Q: What does a collision-limit estimate on PBE0-D3(BJ) give for the gas-phase reaction Ga(dmae) → Ga + dmae (dmae: 2-dimethylaminoethoxo) (remark: not checked against measurements)?
A: The log10 of an upper bound on the high-pressure rate constant in s⁻¹ at 200 °C is -27.7, the log10 of an upper bound on the high-pressure rate constant in s⁻¹ at 300 °C is -19.9 and the log10 of an upper bound on the high-pressure rate constant in s⁻¹ at 400 °C is -14.4.

Q: What does a collision-limit estimate on CCSD(T)//PBE0-D3(BJ) give for the gas-phase reaction GaCl(OH)2 → Ga(OH)2 + Cl (remark: not checked against measurements)?
A: The log10 of an upper bound on the high-pressure rate constant in s⁻¹ at 200 °C is -29.3, the log10 of an upper bound on the high-pressure rate constant in s⁻¹ at 300 °C is -21.2 and the log10 of an upper bound on the high-pressure rate constant in s⁻¹ at 400 °C is -15.6.

Q: What does a collision-limit estimate on PBE0-D3(BJ) give for the gas-phase reaction GeH2(PH3) → GeH2 + PH3 (remark: not checked against measurements)?
A: The log10 of an upper bound on the high-pressure rate constant in s⁻¹ at 200 °C is 5.7, the log10 of an upper bound on the high-pressure rate constant in s⁻¹ at 300 °C is 7.6 and the log10 of an upper bound on the high-pressure rate constant in s⁻¹ at 400 °C is 8.9.

Q: What does a collision-limit estimate on CCSD(T)//PBE0-D3(BJ) give for the gas-phase reaction Ti(OMe)4(py) → Ti(OMe)4 + pyridine (py: pyridine) (remark: not checked against measurements)?
A: The log10 of an upper bound on the high-pressure rate constant in s⁻¹ at 200 °C is 12.2.

Task: estimate the a collision-limit estimate on CCSD(T)//PBE0-D3(BJ) result for the gas-phase reaction SnBr → Sn + Br (remark: not checked against measurements; spin-orbit coupling is treated only roughly).
Answer: log10 of an upper bound on the high-pressure rate constant in s⁻¹ at 200 °C -19.8, log10 of an upper bound on the high-pressure rate constant in s⁻¹ at 300 °C -14.0 and log10 of an upper bound on the high-pressure rate constant in s⁻¹ at 400 °C -9.8

Q: What does a collision-limit estimate on r²SCAN-D4//PBE0-D3(BJ) give for the gas-phase reaction Bi(NEt2)3 → Bi(NEt2)2 + NEt2 (remark: not checked against measurements)?
A: The log10 of an upper bound on the high-pressure rate constant in s⁻¹ at 200 °C is 2.9, the log10 of an upper bound on the high-pressure rate constant in s⁻¹ at 300 °C is 6.0 and the log10 of an upper bound on the high-pressure rate constant in s⁻¹ at 400 °C is 8.2.

Q: What does a collision-limit estimate on ωB97M-V//PBE0-D3(BJ) give for the gas-phase reaction SbEt3 → SbEt2 + Et (remark: not checked against measurements)?
A: The log10 of an upper bound on the high-pressure rate constant in s⁻¹ at 200 °C is -5.6, the log10 of an upper bound on the high-pressure rate constant in s⁻¹ at 300 °C is -1.1 and the log10 of an upper bound on the high-pressure rate constant in s⁻¹ at 400 °C is 2.1.

Q: What does a collision-limit estimate on r²SCAN-D4//PBE0-D3(BJ) give for the gas-phase reaction InH2(OMe) → InH2 + OMe (remark: not checked against measurements)?
A: The log10 of an upper bound on the high-pressure rate constant in s⁻¹ at 200 °C is -15.9, the log10 of an upper bound on the high-pressure rate constant in s⁻¹ at 300 °C is -10.0 and the log10 of an upper bound on the high-pressure rate constant in s⁻¹ at 400 °C is -5.9.

Task: estimate the a collision-limit estimate on ωB97M(2)//PBE0-D3(BJ) result for the gas-phase reaction AsCl2(NH2) → AsCl2 + NH2 (remark: not checked against measurements).
Answer: log10 of an upper bound on the high-pressure rate constant in s⁻¹ at 200 °C -14.9, log10 of an upper bound on the high-pressure rate constant in s⁻¹ at 300 °C -9.2 and log10 of an upper bound on the high-pressure rate constant in s⁻¹ at 400 °C -5.2

Task: estimate the a collision-limit estimate on r²SCAN-D4//PBE0-D3(BJ) result for the gas-phase reaction CoCp(CO)(NH3) → CoCp(CO) + NH3 (remark: not checked against measurements; a ground state's spin is unsure).
Answer: log10 of an upper bound on the high-pressure rate constant in s⁻¹ at 200 °C 10.7, log10 of an upper bound on the high-pressure rate constant in s⁻¹ at 300 °C 11.7 and log10 of an upper bound on the high-pressure rate constant in s⁻¹ at 400 °C 12.3

Task: estimate the a collision-limit estimate on ωB97M-V//PBE0-D3(BJ) result for the gas-phase reaction TaCl5(py) → TaCl5 + pyridine (py: pyridine) (remark: not checked against measurements).
Answer: log10 of an upper bound on the high-pressure rate constant in s⁻¹ at 200 °C 5.3, log10 of an upper bound on the high-pressure rate constant in s⁻¹ at 300 °C 7.7 and log10 of an upper bound on the high-pressure rate constant in s⁻¹ at 400 °C 9.3

Q: What does a collision-limit estimate on r²SCAN-D4//PBE0-D3(BJ) give for the gas-phase reaction AuCl → Au + Cl (remark: not checked against measurements)?
A: The log10 of an upper bound on the high-pressure rate constant in s⁻¹ at 200 °C is -18.3, the log10 of an upper bound on the high-pressure rate constant in s⁻¹ at 300 °C is -12.6 and the log10 of an upper bound on the high-pressure rate constant in s⁻¹ at 400 °C is -8.5.